Simulation summary

We ran r2SCAN molecular dynamics on the recoil ejection of O from the surface of m-ZrO2(001) (bare, reconstructed) (outermost surface O, 2-fold coordinated to Zr, one run after a 10.22 eV kick straight out along the normal, lateral cell area 1.07 nm², 0 K) and found that its pull-back force on O at 67.15 fs is 0.30 eV/Å and its pull-back force on O at 84.96 fs is 0.10 eV/Å.